Task: estimate the r²SCAN+D4 result for a (100) slab of tetragonal ordered AlP0.4As0.6 [#119] (7.9-Å-thick slab) (remark: doubtful: it includes the strain energy of another functional's geometry).
Answer: surface energy 1.0 J/m²

Task: estimate the DFT (LDA) result for an Al(Ge) center in orthorhombic SnGeSiN4 [#74] (1 out of 4) (remark: doubtful: the moment doesn't fit the electron count, so bands are partly filled on this k-mesh).
Answer: theoretical widest gap near the Fermi level 2.157 eV and theoretical gap between filled and empty levels 0.000 eV

Task: estimate the SevenNet-0+D3(BJ) (machine-learned potential) result for orthorhombic HfZrTi2O8 [#21].
Answer: formation energy -3.3 eV per atom

Task: estimate the DFT-PBE result for LuCuAuIn [F-43m].
Answer: density of states within about 0.4 eV of the Fermi level 0.365 states/eV per atom, highest zone-centre vibration of the computed cell 123.6 cm⁻¹ and energy of mixing from LuAu2In and LuCu2In in the Fm-3m structure 11.39 meV/atom

Q: What does DFT-PBEsol give for orthorhombic FePtNi2 [#47] (remark: without LO-TO splitting)?
A: The highest zone-center phonon is 253 cm⁻¹.

Q: What does PET-MAD-S 1.6 (machine-learned potential) give for a (100) slab of orthorhombic Na2Au3 [#71] (9.5-Å-thick slab)?
A: The surface energy is 0.7 J/m².

Q: What does HSE06@PBE give for a (010) slab of cotunnite-type calcium difluoride (5.5-Å-thick slab)?
A: The electron affinity is 1.4 eV.

Task: estimate the rSCAN result for a (11-20) slab of rhombohedral bismuth antimonide [#160] (6.7-Å-thick slab) (remark: doubtful: it includes the strain energy of another functional's geometry).
Answer: surface energy 0.4 J/m²

Task: estimate the DFT-PBEsol result for a (010)-oriented film of ordered W0.5Mo0.5Si2 (thickness ≈ 8 Å, indexed as {001} in the underlying tetragonal cell, As substituted for the outermost Si) (remark: doubtful).
Answer: work function 4.8 eV

Task: estimate the PET-OMAD-S (machine-learned potential) result for monoclinic SiGe2C2 [#8].
Answer: volume 13 Å³ per atom

Task: estimate the PBE+D3 result for a 2D slab of orthorhombic In2O2ClBr [#25] (2 ML) (remark: doubtful).
Answer: ionization energy 7.5 eV

Q: What does PBE+D3(BJ) give for a sheet of PtPdS4 [P2/m] (1 layer)?
A: The mean distance to the nearest neighbour is 2.389 Å, the height between the outermost atoms is 2.509 Å, the lattice constant a is 3.527 Å and the lattice constant b is 6.106 Å.